At the DFT (r2SCAN) level, TaPt3 intermetallic (Pmmn) shows a frequency-pressure slope of the highest phonon mode of 1.5 cm-1/GPa, a mode gamma of the highest-energy phonon of 2.35, a minimum Grüneisen coefficient of vibrational modes with wavenumbers of at least 50 cm-1 of 1.9 and an incompressibility of 283 GPa.
According to DFT (r2SCAN), Na2MgPb (P63/mmc) has a frequency-pressure slope of the highest phonon mode of 12.2 cm-1/GPa, a mode gamma of the highest-energy phonon of 1.19, a minimum Grüneisen coefficient of vibrational modes with wavenumbers of at least 50 cm-1 of 0.8 and an incompressibility of 22 GPa.
At the r²SCAN+U level, dolomite-type CaCo(CO3)2 shows a frequency-pressure slope of the highest phonon mode of 4.9 cm-1/GPa, a mode gamma of the highest-energy phonon of 0.34, a minimum Grüneisen coefficient of vibrational modes with wavenumbers of at least 50 cm-1 of -1.0 and an incompressibility of 100 GPa.
At the DFT (r2SCAN) level, the scandium silicide Sc5Si3 (P63/mcm) shows a frequency-pressure slope of the highest phonon mode of 6.5 cm-1/GPa, a mode gamma of the highest-energy phonon of 1.71, a minimum Grüneisen coefficient of vibrational modes with wavenumbers of at least 50 cm-1 of 0.81 and an incompressibility of 91 GPa.
At the DFT (r2SCAN) level, SrPtIn intermetallic (Pnma) shows a frequency-pressure slope of the highest phonon mode of 3.7 cm-1/GPa, a mode gamma of the highest-energy phonon of 1.70, a minimum Grüneisen coefficient of vibrational modes with wavenumbers of at least 50 cm-1 of 1.1 and an incompressibility of 70 GPa.
At the r²SCAN+U level, V(BF4)F (C2/c) shows a frequency-pressure slope of the highest phonon mode of 10.0 cm-1/GPa, a mode gamma of the highest-energy phonon of 0.19, a minimum Grüneisen coefficient of vibrational modes with wavenumbers of at least 50 cm-1 of -1.7 and an incompressibility of 21 GPa.
At the r²SCAN+U level, the lithium vanadium fluoride Li2VF6 (P42/mnm) shows a frequency-pressure slope of the highest phonon mode of 5.9 cm-1/GPa, a mode gamma of the highest-energy phonon of 0.49, a minimum Grüneisen coefficient of vibrational modes with wavenumbers of at least 50 cm-1 of -3.9 and an incompressibility of 57 GPa.
At the DFT (r2SCAN) level, the scandium cobalt boride ScCoB4 (Pbam) shows a frequency-pressure slope of the highest phonon mode of 5.3 cm-1/GPa, a mode gamma of the highest-energy phonon of 1.23, a minimum Grüneisen coefficient of vibrational modes with wavenumbers of at least 50 cm-1 of 0.63 and an incompressibility of 232 GPa.
At the DFT (r2SCAN) level, Heusler LiAg2Sn (Fm-3m) shows a frequency-pressure slope of the highest phonon mode of 7.3 cm-1/GPa, a mode gamma of the highest-energy phonon of 1.88, a minimum Grüneisen coefficient of vibrational modes with wavenumbers of at least 50 cm-1 of 1.88 and an incompressibility of 69 GPa.
According to DFT (r2SCAN), the erbium iron boride ErFe2B2 (I4/mmm) has a frequency-pressure slope of the highest phonon mode of 3.2 cm-1/GPa, a mode gamma of the highest-energy phonon of 0.92 and an incompressibility of 162 GPa.
According to DFT (r2SCAN), Sc4InN3 (P63/mmc) has a frequency-pressure slope of the highest phonon mode of 4.5 cm-1/GPa, a mode gamma of the highest-energy phonon of 1.08, a minimum Grüneisen coefficient of vibrational modes with wavenumbers of at least 50 cm-1 of 1.03 and an incompressibility of 142 GPa.
According to DFT (r2SCAN), the thorium iridium boride ThIr3B2 (P6/mmm) has a frequency-pressure slope of the highest phonon mode of 5.4 cm-1/GPa, a mode gamma of the highest-energy phonon of 2.50, a minimum Grüneisen coefficient of vibrational modes with wavenumbers of at least 50 cm-1 of 1.43 and an incompressibility of 267 GPa.